Computed values

van der Waals stack of 5 WSe2 monolayers in AbA-BcB-AbA-BaB-AcA registry, site letters run upward through the stack, cations lowercase and anions uppercase by HSE06 on r²SCAN+rVV10 geometries (remark: not checked against measurements) -> CBM at 0.53 of Γ→K vs. vacuum (top surface) -3.642 eV, CBM weight on layer 1 from the bottom 6 %, CBM weight on layer 2 from the bottom 16 %, CBM weight on layer 3 from the bottom 37 %, CBM weight on layer 4 from the bottom 32 %, CBM weight on layer 5 from the bottom 8 %
5-layer stack of WS2 in AbA CaC AbA BaB AcA stacking, site letters run upward through the stack, cations lowercase and anions uppercase by rev-vdW-DF2 with spin-orbit coupling (remark: not checked against measurements) -> CBM at 0.53 of Γ→K vs. vacuum (top surface) -4.461 eV, CBM weight on layer 1 from the bottom 16 %, CBM weight on layer 2 from the bottom 47 %, CBM weight on layer 3 from the bottom 30 %, CBM weight on layer 4 from the bottom 6 %, CBM weight on layer 5 from the bottom 1 %
a 5-layer stack of MoS2 in AbA BcB CbC BaB AbA stacking, sites lettered from the bottom, anions in capitals by rev-vdW-DF2 with spin-orbit coupling (remark: not checked against measurements) -> CBM at 0.53 of Γ→K vs. vacuum (top surface) -4.651 eV, CBM weight on layer 1 from the bottom 22 %, CBM weight on layer 2 from the bottom 36 %, CBM weight on layer 3 from the bottom 28 %, CBM weight on layer 4 from the bottom 11 %, CBM weight on layer 5 from the bottom 3 %